Calculated properties

- clean (0001) facet of Ru, reaction MoO2Cl2 → MoO2Cl* + Cl* at a full inhibitor layer of trimethoxy(propyl)silane (bound by Si(nPr)(OMe)3 → SiC6H15O3* + ½ H2; 1.9 per nm²), less one molecule per cell,, at a gas pressure of 10 Pa, in a 1.57 nm² simulation cell: transition-state theory on rev-vdW-DF2//r2SCAN+rVV10 (remark: not checked against measurements; an upper limit; with estimated vibrations) log₁₀ of the net reaction rate per surface site (s⁻¹) at 250 °C, side reactions ignored 4.2, log₁₀ of the net reaction rate per surface site (s⁻¹) at 400 °C, side reactions ignored 4.2, log₁₀ of the net reaction rate per surface site (s⁻¹) at 550 °C, side reactions ignored 4.1
- clean (110) facet of W, reaction [C3H8N]* + Hf(NMe2)4 → NMe2* + [C3H8N]Hf(NMe2)3* (Hf(NMe2)4 = tetrakis(dimethylamido)hafnium) at a full inhibitor layer of trimethylamine (bound by NMe3 → C3H8N* + ½ H2; 3.4 per nm²), less one molecule per cell,, at a gas pressure of 10 Pa, in a 1.48 nm² simulation cell: transition-state theory on rev-vdW-DF2//r2SCAN+rVV10 (remark: not checked against measurements; an unconfirmed saddle; the product can fall back, so it assumes a further step that takes 1 s; with estimated vibrations) log₁₀ of the net reaction rate per surface site (s⁻¹) at 150 °C, side reactions ignored -22.0, log₁₀ of the net reaction rate per surface site (s⁻¹) at 250 °C, side reactions ignored -21.5, log₁₀ of the net reaction rate per surface site (s⁻¹) at 350 °C, side reactions ignored -21.2
- SiOCH, modeled as methylated amorphous SiO2 with 2.8 Si-CH3 and 1.4 OH per nm², reaction O-H* + MoO2Br2 → O-MoOBr2(OH)*, at a gas pressure of 10 Pa, in a 1.45 nm² simulation cell: transition-state theory on ωB97M-V//r2SCAN+rVV10 (remark: r2SCAN+rVV10 missed its lab check on sticking probabilities; one patch of a glass that a learned potential made; the product can fall back, so it assumes a further step that takes 1 s; the slab may have a lower form; with estimated vibrations) log₁₀ of the net reaction rate per surface site (s⁻¹) at 150 °C, side reactions ignored -9.1, log₁₀ of the net reaction rate per surface site (s⁻¹) at 250 °C, side reactions ignored -10.1, log₁₀ of the net reaction rate per surface site (s⁻¹) at 350 °C, side reactions ignored -10.8, log₁₀ of the net reaction rate per surface site (s⁻¹) at 450 °C, side reactions ignored -11.3
- amorphous Si3N4 with 4.3 NH2 and 4.3 NH per 100 Å² of surface, reaction [C5H7O2]* + Ti(NMe2)4 → NMe2* + [C5H7O2]Ti(NMe2)3 (Ti(NMe2)4 = tetrakis(dimethylamido)titanium) at a full inhibitor layer of acetylacetone (enol) (bound by Hacac + NH2* → C5H7O2* + NH3; 3.4 per nm²), at a gas pressure of 10 Pa, in a 1.16 nm² simulation cell: transition-state theory on ωB97M-V//r2SCAN+rVV10 (remark: not checked against measurements; from a constrained structure, not a true saddle; its edge-sharing tetrahedra may be unusually reactive; one patch of a glass that a learned potential made; the final products' energy is unknown; the slab has a lower form; with estimated vibrations) log₁₀ of the net reaction rate per surface site (s⁻¹) at 150 °C, side reactions ignored -59.4, log₁₀ of the net reaction rate per surface site (s⁻¹) at 250 °C, side reactions ignored -48.8, log₁₀ of the net reaction rate per surface site (s⁻¹) at 350 °C, side reactions ignored -41.6
- clean (110) facet of Mo, reaction Ru(tmm)(CO)3 → Ru(tmm)(CO)2* + CO* (Ru(tmm)(CO)3 = tricarbonyl(trimethylenemethane)ruthenium) at a full inhibitor layer of trimethoxy(propyl)silane (bound by Si(nPr)(OMe)3 → SiC5H13O2* + CH2O* + ½ H2; 2.0 per nm²), at a gas pressure of 10 Pa, in a 1.54 nm² simulation cell: transition-state theory on rev-vdW-DF2//r2SCAN+rVV10 (remark: not checked against measurements; from a constrained structure, not a true saddle; the inhibitors move aside, over an unknown barrier; the product can fall back, so it assumes a further step that takes 1 s; the top may be a constrained point on the way into the layer; with estimated vibrations) log₁₀ of the net reaction rate per surface site (s⁻¹) at 150 °C, side reactions ignored -8.7, log₁₀ of the net reaction rate per surface site (s⁻¹) at 250 °C, side reactions ignored -9.0, log₁₀ of the net reaction rate per surface site (s⁻¹) at 350 °C, side reactions ignored -10.0
- amorphous HfO2 with 6.7 OH per nm², reaction O-H* + Ru(PhEt)(Et-chd) → O-Ru(Et-chd)(PhEt·H)* (Ru(PhEt)(Et-chd) = (1-ethyl-1,4-cyclohexadiene)(ethylbenzene)ruthenium), 1.19 nm² cell, gas at 10 Pa: transition-state theory on optB88-vdW//r2SCAN+rVV10 (remark: r2SCAN+rVV10 missed its lab check on sticking probabilities; a lower path may exist; crowded by its periodic images; one patch of a glass that a learned potential made; the product can fall back, so it assumes a further step that takes 1 s; with estimated vibrations) log₁₀ of the net reaction rate per surface site (s⁻¹) at 150 °C, side reactions ignored -12.5, log₁₀ of the net reaction rate per surface site (s⁻¹) at 250 °C, side reactions ignored -11.4, log₁₀ of the net reaction rate per surface site (s⁻¹) at 350 °C, side reactions ignored -12.2, log₁₀ of the net reaction rate per surface site (s⁻¹) at 450 °C, side reactions ignored -12.8
- a-Al2O3 slab with 7.2 surface OH per nm², reaction [C2H5O]* + Hf(NMe2)4 → NMe2* + [C2H5O]Hf(NMe2)3 (Hf(NMe2)4 = tetrakis(dimethylamido)hafnium) at a full inhibitor layer of ethanol (bound by EtOH + OH* → C2H5O* + H2O; 5.4 per nm²), less one molecule per cell,, at a gas pressure of 10 Pa, in a 1.11 nm² simulation cell: transition-state theory on HSE06-D3(BJ)//r2SCAN+rVV10 (remark: not checked against measurements; from a constrained structure, not a true saddle; one patch of a glass that a learned potential made; the separated products may be too high; the slab has a lower form; with estimated vibrations) log₁₀ of the net reaction rate per surface site (s⁻¹) at 150 °C, side reactions ignored -11.2, log₁₀ of the net reaction rate per surface site (s⁻¹) at 250 °C, side reactions ignored -10.1, log₁₀ of the net reaction rate per surface site (s⁻¹) at 350 °C, side reactions ignored -9.3